Computed values

1. AgCuIn2Te2Se2 (space group C2, #5), electrons in the conduction band: HSE06 with spin–orbit coupling peak relaxation-time-normalized power factor at 300 K 1.1 ×10¹⁰ W/(m K² s), peak relaxation-time-normalized power factor at 600 K 2.9 ×10¹⁰ W/(m K² s), peak relaxation-time-normalized power factor at 900 K 6.5 ×10¹⁰ W/(m K² s)
2. β′-arsenic telluride, electrons in the conduction band: HSE06 S at carrier concentration 1e+18 cm⁻³ and T = 900 K -201 μV K⁻¹, S at carrier concentration 1e+19 cm⁻³ and T = 900 K -390 μV K⁻¹, S at carrier concentration 1e+20 cm⁻³ and T = 900 K -249 μV K⁻¹, S at carrier concentration 1e+21 cm⁻³ and T = 900 K -98 μV K⁻¹